{"compound": "Ag6SrF8", "space_group": "#148", "system": "S_F (7-fold site), 1-in-16 replacement", "method": "HSE12s", "remark": "doubtful: the run may have ended in a false, metastable or unconverged electronic or spin state", "computed maximum bandgap in the neighbourhood of the Fermi energy [eV]": 1.717, "computed energy of the lowest unoccupied state relative to the highest occupied state [eV]": 0.000, "maximum site-projected spin moment [Bohr magnetons]": 0.276}
{"compound": "Hg5MgSeTe5", "space_group": "#1", "system": "P_Te (site 2 of 5), 1-in-15 replacement", "method": "PBEsol", "substitution energy E_sub [eV]": 0.9}
{"compound": "Ga3Y2LaN6", "space_group": "#5", "method": "SOGGA", "E_form [eV per atom]": -1.0}
{"compound": "ZnCdS2(110) slab", "space_group": "#33", "system": "film thickness 10.3 Å", "method": "vdW-DF2", "remark": "doubtful: it includes the strain energy of another functional's geometry", "surface energy σ [J/m²]": 0.7}
{"compound": "Bi2EuO4Br", "space_group": "#123", "system": "Ti_Eu, 1-in-4 replacement", "method": "PBEsol", "density of states within about 0.4 eV of the Fermi energy [states/eV per atom]": 0.562, "spin polarisation in the vicinity of the Fermi level [%]": 97.59, "net spin magnetization integrated over the cell [Bohr magnetons]": 18.93, "maximum site-projected spin moment [Bohr magnetons]": 6.239}
{"compound": "Cd2MgSe2Te", "space_group": "#156", "system": "H_i[0], relative to the pure elements, supercell of 24 atoms", "method": "LDA", "remark": "doubtful: it includes the strain energy of another functional's geometry", "formation energy [eV]": 1.4}
{"compound": "RuNi2Cu", "space_group": "R3m", "system": "(11-20) surface, 5.1 Å film", "method": "GAM", "remark": "doubtful", "net magnetization [Bohr magnetons per atom]": 0.7}
{"compound": "Al4Pt7Ni", "space_group": "#6", "method": "vdW-DF2", "remark": "doubtful: it includes the strain energy of another functional's geometry", "Ni2Al–Pt2Al mixing energy (Pnma endmembers as reference) [meV atom⁻¹]": -4.855}
{"compound": "Au8Al3", "space_group": "R-3c", "method": "vdW-DF-cx", "remark": "doubtful: it includes the strain energy of another functional's geometry", "E_form [eV per atom]": -0.3}
{"compound": "Co6ScGe4Si2(10-11) slab", "space_group": "#191", "system": "film thickness 3.7 Å", "method": "HSE06", "E_vac − E_F [eV]": 4.6}
{"compound": "half-Heusler RhTiSb(110) slab", "system": "film thickness 6.4 Å", "method": "PET-MAD-S 1.6 (machine-learned potential)", "surface energy σ [J/m²]": 1.8}
{"compound": "AuCu3", "space_group": "P63/mmc", "system": "Mn substituting for Cu, 1 in 18", "method": "r2SCAN", "unit-cell edge length a [Å]": 5.303, "c-axis lattice parameter [Å]": 4.334, "average distance from the impurity site to the 12 nearest atoms [Å]": 2.667, "ΔV/V (per-atom volumes) [%]": 1.106}
{"compound": "Hf2Ba3O7", "space_group": "#139", "system": "Y_Ba (9-fold site), 1-in-6 replacement", "method": "r2SCAN", "unit-cell edge length a [Å]": 4.148, "c-axis lattice parameter [Å]": 21.54, "ΔV/V (per-atom volumes) [%]": -1.729}
{"compound": "HfMg2O4", "space_group": "#12", "method": "rev-vdW-DF2", "remark": "doubtful: it includes the strain energy of another functional's geometry", "E_form [eV per atom]": -3.2}
{"compound": "BiSb3S2Se2Te2", "space_group": "Pm", "method": "r2SCAN-L", "remark": "doubtful: it includes the strain energy of another functional's geometry", "Sb2SSeTe–Bi2SSeTe mixing energy (P21/m endmembers as reference) [meV atom⁻¹]": 15.07}
{"compound": "Ni3PtCo3", "space_group": "#176", "method": "MACE-MPA-0 (machine-learned potential)", "elastic modulus C44 [GPa]": 74.88, "Hill-averaged Poisson ratio": 0.314, "longitudinal wave velocity of the polycrystalline aggregate [km s⁻¹]": 5.555, "transverse elastic wave velocity in the polycrystal [km s⁻¹]": 2.891, "elastic Debye temperature θ_D [K]": 423.7}
{"compound": "MgZn3SSe3", "space_group": "Cm", "method": "r2SCAN", "computed bandgap [eV]": 2.3}
{"compound": "Fe3Ir", "space_group": "P4/mmm", "system": "neutral H interstitial, 32-atom cell", "method": "PBEsol", "greatest distance moved by any host atom [Å]": 0.068}
{"compound": "Sn3GeRuP4", "space_group": "#1", "method": "PET-OMat-S (machine-learned potential)", "Hill shear modulus [GPa]": 49.43, "Hill-averaged Young's modulus [GPa]": 123.3, "ω_max(Γ) of the simulation cell [cm⁻¹]": 356.4, "Ge4RuP4–Sn4RuP4 mixing energy (P1 endmembers as reference) [meV atom⁻¹]": 24.51, "Hill-averaged Poisson ratio": 0.247, "longitudinal wave velocity of the polycrystalline aggregate [km s⁻¹]": 5.122}
{"compound": "BiIn2NaI6", "space_group": "#146", "system": "Na_In[0] (site 1 of 2), 30-atom supercell", "method": "HSE06", "mean outward displacement of first-shell atoms from the defect site [Å]": -0.160, "greatest distance moved by any host atom [Å]": 0.265}
{"compound": "Mg7InSn2", "space_group": "I4/mmm", "system": "(100) surface, 4.8 Å film", "method": "HSE06", "density of states within about 0.2 eV of the Fermi energy [states/eV per atom]": 0.450}
{"compound": "Ca6PdBi2", "system": "(10-10) film, about 7 Å thick (on the ordered crystal's own axes), with Sr for the outermost Ca", "method": "TM", "E_vac − E_F [eV]": 2.7}
{"compound": "heazlewoodite-type Ni3Se2(0001) slab", "system": "film thickness 19.0 Å", "method": "LDA", "density of states within about 0.2 eV of the Fermi energy [states/eV per atom]": 0.655}
{"compound": "Pt3Se4Te2", "space_group": "#146", "method": "r2SCAN", "density of states within about 0.4 eV of the Fermi energy [states/eV per atom]": 0.290}